Calculations on the gas-phase dissociative ionization e⁻ + SiH2(iPr) → SiH(iPr)⁺ + H + 2 e⁻ with ωB97M-V//ωB97X-D3(BJ) (remark: not checked against measurements) yield a thermochemical threshold energy at 0 K of 10.65 eV.